Compound & Method & Remark & Result \\
\hline
film of MoP$_{2}$(010) on V$_{2}$AlC(10$\bar{1}$0) & r2SCAN+rVV10 & - & interfacial work of separation 1.58 J/m2; shortest nearest-neighbor distance across the interface 2.28 Å; work function difference (MoP$_{2}$ minus V$_{2}$AlC) 0.64 eV \\
Co(0001) on SnO$_{2}$(101) (rutile type) & r2SCAN+rVV10 & this method failed a lab check: a work of adhesion's change between two substrates & interfacial work of separation 2.38 J/m2; interfacial work of adhesion (bounded above by 2γ of the metal) 2.38 J/m2; θ$_{c}$ 94 ° \\
P-6m2 LiPd(10-11) on P-1 In4Sn3O12(001) & r2SCAN+rVV10 & this method failed a lab check: work of separation & interfacial work of separation 2.64 J/m2 \\
film of Zr(10$\bar{1}$1) on ThGe(100) & r2SCAN+rVV10 & - & interfacial work of separation 2.84 J/m2; shortest nearest-neighbor distance across the interface 2.75 Å; work function difference (Zr minus ThGe) 0.08 eV \\
film of Bi(0001) on WS$_{2}$(0001) & r2SCAN+rVV10 & this method failed a lab check: work of separation & interfacial work of separation 0.29 J/m2 \\
film of CoPt(001) on BaSe$_{3}$(001) & r2SCAN+rVV10 & this method failed a lab check: work of separation & interfacial work of separation 2.34 J/m2 \\
film of LiBr(110) on ZnPtF$_{6}$(01$\bar{1}$2) & r2SCAN+rVV10 & - & interfacial work of separation 0.70 J/m2; shortest nearest-neighbor distance across the interface 1.79 Å; interfacial dipole energy -1.12 eV \\
I4/m Ta4N5(100) on P63/mmc Ta3AlC2(0001) & r2SCAN+rVV10 & - & interfacial work of separation 3.96 J/m2; shortest nearest-neighbor distance across the interface 2.17 Å; work function difference (Ta$_{4}$N$_{5}$ minus Ta$_{3}$AlC$_{2}$) -1.58 eV \\
Cmcm Hf3AlN(001) on Fm-3m MgS(100) & r2SCAN+rVV10 & this method failed a lab check: work of separation & interfacial work of separation 1.07 J/m2 \\
film of Ba$_{3}$As$_{14}$(001) on GeS(100) & r2SCAN+rVV10 & - & interfacial work of separation 0.18 J/m2; shortest nearest-neighbor distance across the interface 3.24 Å; interfacial dipole energy -0.45 eV \\
film of cubic ZrO$_{2}$(111) on 4H SiC(0001)A & r2SCAN+rVV10 & - & interfacial work of separation 3.39 J/m2; shortest nearest-neighbor distance across the interface 1.69 Å; interfacial dipole energy 1.63 eV \\
film of LaSe(100) on InP(110) & r2SCAN+rVV10 & this method failed a lab check: work of separation & interfacial work of separation 1.17 J/m2 \\
film of CuAl(001) on perovskite CaSnO$_{3}$(010) & r2SCAN+rVV10 & this method failed a lab check: work of separation & interfacial work of separation 2.25 J/m2 \\
Fm-3m PbS(100) on C2/m BiS2(10-1) & r2SCAN+rVV10 & - & interfacial work of separation 0.65 J/m2; shortest nearest-neighbor distance across the interface 2.83 Å; interfacial dipole energy -0.64 eV \\
film of AgAlS$_{2}$(110) on CaZn$_{2}$As$_{2}$(10$\bar{1}$1) & r2SCAN+rVV10 & - & interfacial work of separation 0.60 J/m2; shortest nearest-neighbor distance across the interface 2.35 Å; interfacial dipole energy 1.15 eV \\
film of Ba$_{4}$Ta$_{2}$O$_{9}$(0001) on tetragonal HfO$_{2}$(101) & r2SCAN+rVV10 & - & interfacial work of separation 0.83 J/m2; shortest nearest-neighbor distance across the interface 2.07 Å; interfacial dipole energy -4.13 eV \\